Simulation summary

1. K5Au3Hf4O12 (space group C2/m): r2SCAN meta-GGA magnetic moment per atom 0.00 μ_B/atom